| compound | case | method | remark | enthalpy at 298 K relative to the separated reactants [kJ/mol] |
|---|---|---|---|---|
| product complex of the gas-phase Cl/acac exchange between Ni(acac)2 and SiCl4, giving Ni(acac)Cl + SiCl3OC(CH3)(CHC(CH3)(O)) | triplet; acac: acetylacetonate | ωB97M-V//ωB97X-D3(BJ) | not checked against measurements; a ground state's spin is unsure | -40.0 |
| association complex formed by Ti(CH3)Cl3 and Al(C2H5)3 in the gas phase before they exchange ligands to yield Ti(C2H5)Cl3 and Al(C2H5)2(CH3) | singlet | r2SCAN-D4//ωB97X-D3(BJ) | not checked against measurements | -27.2 |
| reactant complex of the gas-phase abstraction Sc(Me-amd)Cp2 + H → Sc(CH3NC(CH2)NCH3)Cp2 + H2 | doublet; Me-amd: N,N'-dimethylacetamidinate | ωB97M-V//ωB97X-D3(BJ) | not checked against measurements | 0.6 |
| product-complex minimum on the gas-phase potential energy surface for the protolysis Mo(OH)F5 + H2O → Mo(OH)2F4 + HF | singlet | PW6B95-D3(BJ)//ωB97X-D3(BJ) | not checked against measurements | -26.9 |
| the reactant complex of the gas-phase ligand exchange Rh(Me-amd)(CO)2 + SiH2Cl2 → RhCl(CO)2 + SiH2ClN(C(CH3)(NCH3))(CH3) | singlet; Me-amd: N,N'-dimethylacetamidinate | r2SCAN-D4//ωB97X-D3(BJ) | not checked against measurements | -22.7 |
| the reactant complex of the gas-phase abstraction Ga(CH3)3 + Br → Ga(CH2)(CH3)2 + HBr | doublet | r2SCAN-D4//ωB97X-D3(BJ) | not checked against measurements | -138.8 |
| entrance-channel complex of gas-phase protonolysis, SnCl2 + (CH3)2NNH2 → Sn(CH3N(CH3)NH)Cl + HCl | singlet | PBE0-D3(BJ)//ωB97X-D3(BJ) | not checked against measurements | -114.0 |
| Ti(OH)2Br2···H2O precursor complex on the gas-phase protolysis pathway to Ti(OH)3Br + HBr | singlet | r2SCAN-D4//ωB97X-D3(BJ) | not checked against measurements | -41.6 |
| the reactant complex of the gas-phase protolysis WCl5 + PH3 → W(PH2)Cl4 + HCl | doublet | r2SCAN-D4//ωB97X-D3(BJ) | not checked against measurements; strong spin-orbit coupling is left out | -70.1 |
| the product complex of the gas-phase ligand exchange Cu(P(CH3)3)(acac) + SiH2Cl2 → Cu(P(CH3)3)Cl + SiH2ClOC(CH3)(CHC(CH3)(O)) | singlet; acac: acetylacetonate | ωB97M-V//ωB97X-D3(BJ) | not checked against measurements | -94.5 |
| NbF2I3···HI precursor complex on the gas-phase protolysis pathway to NbFI4 + HF | singlet | r2SCAN-D4//ωB97X-D3(BJ) | not checked against measurements | -2.7 |
| product complex of the gas-phase abstraction Cu(Me-amd) + O → Cu(CH3NC(CH2)NCH3) + OH | triplet; Me-amd: N,N'-dimethylacetamidinate | ωB97M-V//ωB97X-D3(BJ) | not checked against measurements | -304.5 |
| intermediate of the gas-phase protolysis Ir(hfac)(CO)2 + N2H4 → Ir(NH2NH)(CO)2 + Hhfac | singlet, whose only reacting bonds are the old H-N and the new Ir-N; Hhfac: hexafluoroacetylacetone (enol), hfac: hexafluoroacetylacetonate | PBE0-D3(BJ)//ωB97X-D3(BJ) | not checked against measurements | 10.6 |
| reactant complex (RC) for the abstraction CoH(PF3)4(g) + H(g) → Co(PF3)4(g) + H2(g) | doublet | PBE0-D3(BJ)//ωB97X-D3(BJ) (ωB97X-V for some structures) | not checked against measurements | -70.7 |
| reactant complex of the gas-phase ligand exchange PtH(CH3)(cod) + AlH3 → PtH2(cod) + AlH2(CH3) | singlet; cod: 1,5-cyclooctadiene | ωB97M-V//ωB97X-D3(BJ) | not checked against measurements | -103.8 |
| the reactant complex of the gas-phase abstraction Cu(P(CH3)3)Cp + O → Cu(P(CH2)(CH3)2)Cp + OH | triplet | ωB97M-V//ωB97X-D3(BJ) | not checked against measurements | -137.8 |